DFT results

| Crystal | Symmetry | System | Method | Remark | Result |
|---|---|---|---|---|---|
| GaN | - | interstitial nitrogen (Nᵢ), charge +2, spin 1/2, about C1 symmetry, nucleus: Ga with 4 N at 1.87 to 2.12 Å, 2.12 Å from the atom with the most spin | PBEsol on HSE06 geometries | - | ⁶⁹Ga quadrupole coupling constant 84.2 MHz; spin-up minus spin-down electron count in the atom's Voronoi cell 0.005 electrons |
| O-bound H⁺ at the 180° DW on (010) in o-Hf₀.₅Zr₀.₅O₂ (Pca2_1) | - | tetragonal pattern preserved, polar layers aligned, layered cation ordering along c, charge state +1, defect at (0.25, 0.75, 0.25) in the nonpolar parent cell, 3-fold coordinated O site, one defect per 53 Å² of wall area | LDA on r2SCAN+rVV10 geometries | not checked against measurements; the proton changes its anion as the wall passes; a lower form on the path isn't counted; uncorrected for its images' field, which can attract the wall | defect–wall interaction energy, with attraction counted as positive -0.003 eV |
| isolated neutral K–Pt atom pair | - | b = 0 trajectory on the lowest electronic state found, as a function of relative translational energy | scalar-relativistic CCSD(T) | not checked against measurements | r_min(E = 300 eV) 0.851 Å; r_min(E = 1000 eV) 0.621 Å; r_min(E = 3000 eV) 0.439 Å |
| aqueous TaO(OH)₂-OTaO(OH)₂ + H₂SO₄ reaction (Ta–O cleavage, Ta₂O₅ cluster model) | - | microsolvated by 3 additional H2O, c(preassociated etchant) = 1 mol/L, entering ligand first adds to the metal center | ωB97M-V/SMD//B3LYP-D4 | this method missed its lab check; includes the metal's uptake of water; the metal may hold too few waters; forms with a further bridge, which can be much lower, were left out | G(reactant complex) − G(separated reactants) at 25 °C -104.0 kJ mol⁻¹; ΔG at 25 °C from the separated reactants to the first transition state (Ta–O bond formation with hydrogen transfer) -93.4 kJ mol⁻¹; free-energy difference at 25 °C (first intermediate, with the bond intact and a non-water entering group attached to the metal, minus separated reactants) -141.8 kJ mol⁻¹; free energy of the hydrogen-transfer transition state TS2 with respect to the isolated reactants at 25 °C -106.2 kJ mol⁻¹; relative Gibbs energy ΔG of INT2 (bond uncleaved, incoming non-water group bound to the metal, 25 °C, separated reactants as zero) -112.3 kJ mol⁻¹; Gibbs free energy of the third intermediate (bond intact, new non-water ligand on the metal) relative to the separated reactants at 25 °C -88.1 kJ mol⁻¹ |
| Pbcn-phase HfO₂ supercell with substitutional doping of 6.25 Ta per 100 cations and 3.12 N per 100 anions | - | zero stress, one Hf₃₀Ta₂O₆₂N₂ special quasirandom structure (SQS) | DFT-PBEsol | not checked against measurements | computed E_gap (counting any defect levels) 3.72 eV |
| orthorhombic K | Cmcm | r²SCAN geometry, a < b < c setting | HSE06 + Boltzmann transport with a constant mean free path | not checked against measurements; in the main functional it relaxed into a higher symmetry | transverse Lorentz-force magnetoresistance Δρ/ρ (mean over three axes, B × MFP = 100 T nm) 0.60 %; transverse Lorentz-force magnetoresistance Δρ/ρ (mean over three axes, B × MFP = 1000 T nm) 8.3 %; orbital Δρ∥/ρ0 averaged over three axes at Bℓ = 100 T·nm 0.005 %; orbital Δρ∥/ρ0 averaged over three axes at Bℓ = 1000 T·nm 0.010 % |
| transition state for the abstraction channel leading to Al(CH₂)(CH₃)Cl + H₂O in the gas-phase reaction of Al(CH₃)₂Cl with OH | - | on the doublet potential energy surface | ωB97X-D3(BJ) | - | C-H distance (breaking bond) 1.43 Å; Mayer bond order of the breaking C–H bond 0.45; O-H distance (forming bond) 1.24 Å; BO_Mayer(O–H) of the forming bond 0.43 |
| HfPtAl | P-62c | r2SCAN structure | r2SCAN + Boltzmann transport with a constant mean free path | this method missed its lab check; so anisotropic that a polycrystal's value can lie far from the mean | apparent carrier conc. n_Hall at 295 K (from magnitude of avg. RH) 0.654 ×10²² cm⁻³; ratio of Hall mobility to mean free path (in nm) at 295 K 3.36 cm² V⁻¹ s⁻¹ |
| the gas-phase dissociative electron attachment e⁻ + WCl2Br3 → WClBr3⁻ + Cl | - | - | B2GP-PLYP-D3(BJ)//ωB97X-D3(BJ) | not checked against measurements | reaction threshold energy from thermochemistry at 0 K 0.68 eV |
| tetragonal Rh₂LaP₂ | P4/nmm | r2SCAN lattice parameters and atomic positions | DFT-r2SCAN | - | ballistic conductance per unit area across the (001) plane 0.263 ×10¹⁵ S/m²; ballistic conductance per unit area across the (100) plane 0.460 ×10¹⁵ S/m²; ballistic conductance per unit area across the (110) plane 0.446 ×10¹⁵ S/m²; ballistic conductance per unit area across the (101) plane 0.437 ×10¹⁵ S/m²; ballistic conductance per unit area across the (111) plane 0.432 ×10¹⁵ S/m² |
| a free-standing (112) film of 8 cation layers cut from tetragonal (P42/nmc) HfO2 | - | indexed on a 3.6 × 3.6 × 5.2 Å cell, in-plane lattice relaxed, with areas as cut, bare | r2SCAN+rVV10 | not checked against measurements; the film left that phase as it relaxed, and what it became depends on the search | distance between cation planes 1 and 2, counting inward from the surface (average of top and bottom faces) 1.600 Å; distance between cation planes 2 and 3, counting inward from the surface (average of top and bottom faces) 1.968 Å; distance between cation planes 3 and 4, counting inward from the surface (average of top and bottom faces) 1.977 Å; distance between cation planes 4 and 5, counting inward from the surface (average of top and bottom faces) 1.900 Å |
| hexagonal ZnO (P63mc) in which Ga substitutes for 1.39% of the Zn (dopant concentration 5.9×10²⁰ cm⁻³) | - | periodically repeated neutral dopants, lattice constants fixed at the undoped r2SCAN values | DFT-r2SCAN | not checked against measurements | (EF − E_CBM)_SOC − (EF − E_CBM)_noSOC for the rigid-band pristine host with the same number of electrons 0.000 eV |
| amorphous Si₃N₄ film surface with NH₂ and NH site densities of 4.3 and 4.3 nm⁻², respectively | - | trichloro(cyclopentadienyl)hafnium adsorbed on a full inhibitor layer of acetic acid (bound by AcOH + NH2* → C2H3O2* + NH3; 4.3 per nm²), simulation cell cross-section 1.16 nm² | transition-state theory on r2SCAN+rVV10 | not checked against measurements; one patch of a glass that a learned potential made; the slab has a lower form; with estimated vibrations | Arrhenius desorption activation energy of the intact molecule at 250 °C 0.98 eV; log10(A_des / s⁻¹) for molecular desorption at 250 °C 20.7; log10 k_des (k_des in s⁻¹) for desorption of the intact molecule at 150 °C 9.0; log10 k_des (k_des in s⁻¹) for desorption of the intact molecule at 250 °C 11.2; log10 k_des (k_des in s⁻¹) for desorption of the intact molecule at 350 °C 12.8 |
| Si dangling bond with two Si and one O back bonds near the Si(001)/HfO₂ interface | - | 0.6 Å into the Si from interface 2, the lower (001) face of Si against HfO2, total charge 0, reaction: Si• + NH3 → Si-NH2 + H | HISS | one path at one site in one model; the bonds that change differ from those named; the released atom ends up bonded, not free; not checked against measurements | reverse barrier 0.68 eV |
| (CH₃)₂NNH₂* dissociation to CH₃N(CH₂)NH₂* + H* at the (111) surface of copper | - | - | harmonic transition-state theory on r2SCAN+rVV10//rev-vdW-DF2 | the same calculation in rev-vdW-DF2 missed its lab check on barriers | log10 of the forward rate constant in s⁻¹ at 200 °C 2.1; log10 of the forward rate constant in s⁻¹ at 300 °C 4.1; log10 of the forward rate constant in s⁻¹ at 400 °C 5.4; log10 of the reverse rate constant in s⁻¹ at 300 °C, per site at unit coverages 7.2; log10 of the reactive sticking coefficient at 300 °C -3.6 |
| clean Si(001)-(2×1) apart from the reaction site | - | reaction SiH2* → SiH* + H* (decomposition of an adsorbed fragment; the group's H moves to a surface Si atom that is bonded to its site) bridging neighbouring atoms of two dimers in one row (Si and Ge), periodic surface cell, 2.36 nm² | rev-vdW-DF2//r2SCAN+rVV10 | r2SCAN+rVV10 missed its lab check on barriers; a state with two lone dangling bonds may have a lower, spin-polarized form | barrier height 0.69 eV; reverse barrier 0.82 eV |
| a-InGaZnO₄ (cooling rate 270 K/ps) | - | In atom (bonded to 5 O; 3.51 Å from the defect) at an O vacancy (charge +2; the missing O was bonded to 2 In and 2 Zn; nearest metals In at 2.4 Å, Zn at 2.4 Å, In at 2.4 Å, Zn at 2.5 Å and Zn at 3.2 Å) | LAK on r2SCAN geometries | such values missed their lab check, which had only other elements; a learned potential made the glass | ¹¹⁵In quadrupole coupling C_Q (eQV_zz/h) -323 MHz |
| (001)-oriented SrMoO₃/P4mm-PbZr₀.₅Ti₀.₅O₃/SrMoO₃ heterostructure with SrO-terminated electrodes under short-circuit boundary conditions | - | 17 cation planes thick, ending in (Zr,Ti)O2, ordered alloy, cubic perovskite SrMoO3 strained to fit the film, abrupt single-domain model | spin-polarized r2SCAN+rVV10 on geometries relaxed without spin | the same calculation in r2SCAN+rVV10 missed its lab check; carriers spilled into the film in r2SCAN+rVV10, so barriers and fields reflect a pinned band edge, not the interface; includes any change in the interface's bonding | change in electron Schottky barrier height on polarization reversal (P away from minus toward the electrode) 1.80 eV |
| SiClI₂_ads → SiClI_ads + I_ads on silicon-terminated NbSi₂(101̄2) | - | - | optB88-vdW//rev-vdW-DF2 | not checked against measurements | surface reaction energy ΔE, each adsorbate in its own cell -0.43 eV |
| magnesium film strained to the in-plane lattice constant of bare cubic TaN(100) | - | - | r2SCAN+rVV10 | this method missed its lab check on wetting; depends on the slab's thickness, as the crystal is unstable; a soft, vacancy-free slab, unlike the real crystal; the slab's layers can slide, which moves energies by 0.2 eV | film growth energy per atom for ML 1 with unstrained bulk metal as the reference (negative sign = wetting) -0.22 eV; formation energy per atom of monolayer 2 relative to the unstrained bulk metal 0.01 eV; first-monolayer wetting energy per unit area relative to the bulk metal (negative = wetting) -0.37 J/m²; Eb(1 ML) = (E_slab + N E_atom − EML/slab)/N 2.04 eV |
| surface reaction SiCl₂F* → SiCl₂* + F* on the Si-terminated MnP-type RhSi(011) surface (axes b < a < c) | - | - | r2SCAN+rVV10//rev-vdW-DF2 | not checked against measurements | surface reaction energy ΔE, each adsorbate in its own cell -0.49 eV |
| BH₂OC(CF₃)(CHC(CF₃)(O))* → hfac* + BH₂* on Ir(211) | - | hfac: hexafluoroacetylacetonate | RPBE//rev-vdW-DF2 | a bond is so stretched that an adsorbate may be little more than its pieces; a lower path, on which other bonds change too, may exist; the barrier may be far too high, as the path may not begin at the reactant's lowest pose; further bonds break past the saddle | energy barrier for the surface reaction from the adsorbed initial state 0.77 eV |
| orthorhombic Hf₂Ca₃O₇ | Cmc2₁ | - | DFT (LDA) | this method missed its lab check | computed E_gap 4.43 eV |
| α-cristobalite SiO₂(101) slab with single (Q3) silanols at a coverage of 4.9 nm⁻² | - | surface O atom (bonded to H and Si, and to Hf of the adsorbate; level with the adsorbate-free surface's top heavy atom) beside the adsorbed product of the step O-H* + Hf(OEt)4 → O-Hf(OEt)3* + EtOH, 0.61 nm⁻² coverage | HSE06 ΔSCF on r2SCAN+rVV10 geometries | its lab check passed, but had no case like this; the product may have lower forms | O 1s BE (vs. E_vac of the adsorbate-free surface, one-point calibration to experiment) 538.99 eV; O 1s chemical shift referenced to the substrate's own O 1s line 1.04 eV |
| wurtzite CoO(0001) with 5.7 bridging OH per nm² (a model of cobalt's native oxide) | - | reaction [C5H7O2]* + Hf(NMe2)4 → NMe2* + [C5H7O2]Hf(NMe2)3* (Hf(NMe2)4 = tetrakis(dimethylamido)hafnium) at a full inhibitor layer of acetylacetone (enol) (bound by Hacac + OH* → C5H7O2* + H2O; 2.8 per nm²), 1.40 nm² cell | rev-vdW-DF2//r2SCAN+rVV10 | not checked against measurements; a higher saddle may lie on the way; an unconfirmed saddle; other bonds change too; this method nearly closes the oxide's gap | transition-state energy relative to the separated reactants 2.71 eV; activation barrier relative to the adsorbed state 3.34 eV |
| (0001)-oriented wurtzite-phase ZnO, surface-hydroxylated to 5.6 bridging OH groups/nm² | - | Zn atom (in C2H5O3Zn; bonded to O, and to 2 O of the surface) of the adsorbed product of the step O-ZnEt* + O3 → O-Zn(OOOEt)* (earlier: ZnEt2 binds at O-H and loses Et as C2H6), 0.92 nm⁻² coverage | PBEsol ΔSCF on r2SCAN+rVV10 geometries | not checked against measurements; the slab has an unscreened polarization field; the product may have lower forms | core-level Zn 2p3/2 binding-energy shift (relative to Zn bonded to 2 C in gaseous ZnEt2) -3.46 eV |
| bare TiN(100) | - | reaction Hf(NMe2)4 → Hf(NMe2)3* + NMe2* (Hf(NMe2)4 = tetrakis(dimethylamido)hafnium), 1.16 nm² cell | rev-vdW-DF2//r2SCAN+rVV10 | r2SCAN+rVV10 missed its lab check on barriers; crowded by its periodic images | activation barrier relative to the adsorbed state 1.23 eV; transition-state energy relative to the separated reactants -1.29 eV |
| HCO* → CH* + O* on Co/Si-terminated CoSi(100) | - | - | RPBE//rev-vdW-DF2 | - | energy barrier for the surface reaction from the adsorbed initial state 0.93 eV |
| pristine (0001) facet of α-phase Al₂O₃ | - | surface Al atom (bonded to 6 O; 0.7 Å below the adsorbate-free surface's top heavy atom) beside the adsorbed product of the step SiMe3(NMe2) → SiMe3* + NMe2*, 0.73 nm⁻² coverage | r2SCAN+rVV10 | the product may have lower forms | shortest Al–O bond length 1.73 Å; Al-O bond length (max) 2.12 Å |
| single Ni adatom at a square-microfacet (A-type) step on the Co(0001) surface | - | - | transition-state theory on RPBE | the same calculation in r2SCAN+rVV10 missed its lab check on barriers; only a scale, as the barrier is under 3 kT | hop frequency per pathway on the terrace at 400 °C 2e+11 s⁻¹ |
| Sc in place of Al at the 180° domain wall on (21-30) in wurtzite AlN | - | an IDB* with a kink every 2½ cells, whose step moves those kinks, at +4% biaxial strain across the polar axis, charge 0, one defect per 83 Å² of wall | r2SCAN+rVV10 | - | shortest bond length of Sc at its most favorable position at the domain wall 2.08 Å; Bader charge of Sc at its most stable site at the domain wall 1.91 e; distance from Sc to its nearest bonded neighbour in the preferred domain 2.09 Å; Bader charge of Sc in its preferred domain 1.91 e |
| clean GaAs(001)-β2(2×4) | - | reaction As4(g) → As4* (adsorption of a growth species), 2.55 nm² cell | RPBE//r2SCAN+rVV10 | not checked against measurements | E_ads (negative for exothermic adsorption) 0.10 eV |